First-principles data

r2SCAN with HSE06's shift run on amorphous 74.2SnO2-18.3WO3-7.5Ga2O3 (mol%) (remark: a learned potential made the glass) finished: calculated Tauc bandgap Eg = 3.299 eV, refractive index at 633 nm = 2.047
r2SCAN with HSE06's shift run on amorphous Sn10Te90 (remark: a learned potential made the glass; this method failed a lab check: Tauc gap, between like materials) finished: calculated Tauc bandgap Eg = 0.334 eV
r2SCAN with HSE06's shift run on amorphous As12S48Se40 (remark: a learned potential made the glass; this method failed a lab check: Tauc gap, between like materials) finished: calculated Tauc bandgap Eg = 1.643 eV
r2SCAN with HSE06's shift run on amorphous 63.9In2O3-19.7SnO2-16.4WO3 (mol%) (remark: a learned potential made the glass) finished: calculated Tauc bandgap Eg = 2.764 eV, refractive index at 633 nm = 2.120
r2SCAN with HSE06's shift run on amorphous As31Ge9Te60 (remark: a learned potential made the glass; this method failed a lab check: Tauc gap, between like materials) finished: calculated Tauc bandgap Eg = 0.690 eV
r2SCAN with HSE06's shift run on amorphous Ta69Ti31 oxide (remark: a learned potential made the glass) finished: calculated Tauc bandgap Eg = 4.256 eV, refractive index at 633 nm = 2.220
r2SCAN with HSE06's shift run on amorphous 75GeO2-25Ta2O5 (mol%) (remark: a learned potential made the glass) finished: calculated Tauc bandgap Eg = 5.068 eV, refractive index at 633 nm = 1.842
r2SCAN with HSE06's shift run on amorphous As8Ge8Sb5Se79 (remark: a learned potential made the glass; this method failed a lab check: Tauc gap, between like materials) finished: calculated Tauc bandgap Eg = 1.543 eV
r2SCAN with HSE06's shift run on amorphous 73.5SiO2-18.4GeO2-8.1Al2O3 (mol%) (remark: a learned potential made the glass) finished: calculated Tauc bandgap Eg = 6.076 eV, refractive index at 633 nm = 1.495
r2SCAN with HSE06's shift run on amorphous As39S40Se21 (remark: a learned potential made the glass; this method failed a lab check: Tauc gap, between like materials) finished: calculated Tauc bandgap Eg = 1.953 eV
r2SCAN with HSE06's shift run on amorphous Zr56Mg44 oxide (remark: a learned potential made the glass) finished: calculated Tauc bandgap Eg = 5.368 eV, refractive index at 633 nm = 2.000
r2SCAN with HSE06's shift run on amorphous Si0.59Al0.41O1.261N0.356 (remark: a learned potential made the glass) finished: calculated Tauc bandgap Eg = 5.685 eV, refractive index at 633 nm = 1.663
r2SCAN with HSE06's shift run on amorphous Al72Ge28 oxide (remark: a learned potential made the glass) finished: calculated Tauc bandgap Eg = 4.776 eV, refractive index at 633 nm = 1.708
r2SCAN with HSE06's shift run on amorphous Al72Sr17Si11 oxynitride with 23% N (remark: a learned potential made the glass) finished: calculated Tauc bandgap Eg = 4.841 eV, refractive index at 633 nm = 1.760
r2SCAN with HSE06's shift run on amorphous 57.8TiO2-35.3ZrO2-7Ta2O5 (mol%) (remark: a learned potential made the glass) finished: calculated Tauc bandgap Eg = 4.219 eV, refractive index at 633 nm = 2.307
r2SCAN with HSE06's shift run on amorphous Si0.57Al0.23B0.12Ba0.08O0.732N0.675 (remark: a learned potential made the glass) finished: calculated Tauc bandgap Eg = 4.908 eV, refractive index at 633 nm = 1.780